formula & symmetry & system & functional & remark & result \\
\hline
N on O's site in amorphous In-Ga oxide (In:Ga = 1:5) & - & at an O site originally bonded to Ga at 1.85 Å, Ga at 1.86 Å, In at 2.18 Å & DFT-HSE06 & a learned potential made the glass; not checked against measurements, and a related check on crystals missed; one site in one model & transition level above valence band (+1/-1) 2.17 eV \\
anatase TiO$_2$ co-doped with 2 Sc and 1 Mo on Ti sites per 16 formula units & - & space group P$\bar{4}$m2, lowest-energy configuration sampled, fully relaxed at zero pressure, a ≤ b in the parent anatase frame & r2SCAN+rVV10 & this method missed its lab check; the soft mode is very sensitive to the pseudopotentials & soft-mode frequency along a 45 cm-1; soft-mode frequency along b 45 cm-1; soft-mode frequency along c 330 cm-1; soft-mode share of the ionic permittivity along a 0.40; soft-mode share of the ionic permittivity along b 0.40; soft-mode share of the ionic permittivity along c 0.56 \\
InGaZnO4 & P2/m & Al on Zn's site next to a vacancy of In, Ga and Zn ordered in rows, charge -1, spin 1/2, on the In site with 6 O at a mean 2.19 Å, about Cs symmetry, nucleus: Zn with 5 O at 1.96 to 2.22 Å, 2.02 Å from the atom with the most spin & DFT-HSE06 & the isotropic part lacks core polarization & principal ⁶⁷Zn hyperfine value (smallest in size) -13.3 MHz; principal ⁶⁷Zn hyperfine value (middle in size) -18.8 MHz; principal ⁶⁷Zn hyperfine value (largest in size) -19.1 MHz \\
D022 Al3Hf(112) with one adsorbed O atom per cell & - & surface cell area 116 Å² & PBEsol + Boltzmann transport & the same calculation in r2SCAN missed its lab check on pure metals & diffuseness 1 - p of electron scattering (share of drift momentum lost, 0 if specular) 0.809; added resistivity times thickness per surface of a thick film (averaged over current directions) 21.39 μΩ cm nm; added resistivity times thickness per surface of a thick film (current along [11-1]) 25.10 μΩ cm nm; added resistivity times thickness per surface of a thick film (current along [1-10]) 17.65 μΩ cm nm; diffuse-scattering cross-section per defect 11.2 Å²; rise in resistivity times thickness over the clean surface's, scaled to one defect per nm² 2.95 μΩ cm nm \\
an adlayer of dmap on Ni(111) & - & 0.85 nm² cell, dmap: 1-dimethylamino-2-propoxide & rev-vdW-DF2 & - & work function (1.2 per nm²) 3.64 eV; mean Bader charge per adsorbate (1.2 per nm²) -0.46 e; work function (2.4 per nm²) 3.33 eV; mean Bader charge per adsorbate (2.4 per nm²) -0.52 e; work function (3.5 per nm²) 3.08 eV; mean Bader charge per adsorbate (3.5 per nm²) -0.54 e \\
the gas-phase dissociation MnBr3⁻ → MnBr2⁻ + Br & - & - & ωB97M-V//ωB97X-D3(BJ) & not checked against measurements & dissociation energy at 0 K 4.13 eV \\
aqueous In-N scission with OH⁻ as the etching species (In(OH)$_2$(H$_2$O)-NH$_2$ cluster for InN) & - & hydrolysis reaction, 3 additional explicit waters, etchant concentration 1 mol/L & ωB97M-V/C-PCM//B3LYP-D4 & this method missed its lab check; the metal has fewer neighbors than in many solids, so may react far more easily than its film; the metal may hold too few waters; ωB97M-V's barriers on metals are below measured ones & Gibbs energy barrier at 25 °C (largest rise from the reactants or any minimum reached first) 23.2 kJ/mol; log10 of the Eyring rate per bond in s⁻¹ (25 °C, 1 mol/L of etchant) 8.7 \\
Si(111), with one H on each top Si atom & - & etch step I(g) → I (on the site's own Ge), with the surface's Ge-I parted (the first reaction of I• near the Ge-Si back bond of (*Si)GeI3), 1.15 nm² cell & transition-state theory on r2SCAN+rVV10 & this method missed its lab check on barriers; a barrierless path may exist; another bond may react more easily; semilocal DFT tends to lower or remove radicals' barriers; without the halogen atom's spin-orbit coupling & log10 of the rate of crossing the barrier in s⁻¹ (from the gas at 1 Torr, per free site, 250 °C) 1.5; log10 of the rate of crossing the barrier in s⁻¹ (from the gas at 1 Torr, per free site, 600 °C) 2.5 \\
w-AlN:La with La at 16.7% of cation sites, filling adjacent (0001) cation layers successively & - & Al$_{40}$La$_8$N$_{48}$ supercell, zero stress, monodomain & r2SCAN+rVV10 & - & clamped-ion piezoelectric constant e33 -0.56 C/m²; internal-strain part of the piezoelectric constant e33 1.90 C/m²; clamped-ion elastic constant C33 392 GPa \\
SiO$_2$ film on the Si(001) substrate in model 4 & - & Si atom (bonded to 3 Si at 2.37 to 2.44 Å; 0.0 Å from the defect's centre; 0.8 Å into the Si from the interface) at a Si dangling bond (backed by three Si, a model of the Pb1 centre) (charge 0; spin moment 1 μB; 0.8 Å into the Si from the interface) in a stack & DFT-HSE06 & one small model of the interface & intrinsic-atomic-orbital (IAO) charge of Si (ground state) -0.09 e \\
P_Ta in a-Ta$_2$N & - & mean of the per-site values & DFT-r2SCAN & not checked against measurements; a learned potential made the glass; only 2 sites gave a value; sites were chosen for an easy hop of the host's atom & barrier to hop into a neighbouring Ta vacancy 0.71 eV \\
LuCuSb2 & P4/nmm & r2SCAN structure & r2SCAN + SOC & - & ballistic conductance per area (across the (001) plane) 0.206 ×10¹⁵ S/m²; ballistic conductance per area (across the (100) plane) 0.463 ×10¹⁵ S/m²; ballistic conductance per area (across the (110) plane) 0.408 ×10¹⁵ S/m²; ballistic conductance per area (across the (101) plane) 0.434 ×10¹⁵ S/m²; ballistic conductance per area (across the (111) plane) 0.396 ×10¹⁵ S/m² \\
surface reaction cyclo[C(CHCH$_3$)CHCHCHCH](ads) → cyclo[C(CHCH$_2$)CHCHCHCH](ads) + H(ads) on Ir(211) & - & - & RPBE//rev-vdW-DF2 & not checked against measurements & reaction energy (each species adsorbed separately) -0.53 eV \\
La-substituted wurtzite AlN (8.33% of all cation sites) with substitution limited to every second c-plane cation layer & - & fully relaxed Al$_{44}$La$_4$N$_{48}$ supercell & DFT-PBEsol & - & longitudinal sound speed along c at open circuit 9.70 km/s \\
elementary step CHOH* → CH* + OH* on θ-CuAl$_2$(001) with Al termination & - & - & harmonic transition-state theory on r2SCAN+rVV10//rev-vdW-DF2 & the same calculation in rev-vdW-DF2 missed its lab check on barriers & log10 of the forward rate constant in s⁻¹ (200 °C) 9.2; log10 of the forward rate constant in s⁻¹ (300 °C) 10.0; log10 of the forward rate constant in s⁻¹ (400 °C) 10.5; log10 of the backward rate constant in s⁻¹ (300 °C, per site at unit coverages) -6.6 \\
Lu- and Ta-codoped o-ZrO$_2$ (Pca2₁), Lu at 3.12% and Ta at 3.12% of the cation sublattice & - & fully relaxed (zero stress), one Zr$_{30}$LuTaO$_{64}$ SQS realization, single ferroelectric domain, Voigt axes 1 ∥ long lattice vector and 3 ∥ P counted from fluorite & r2SCAN+rVV10 & not checked against measurements & elastic constant C44 87 GPa; elastic constant C55 89 GPa; elastic constant C66 126 GPa \\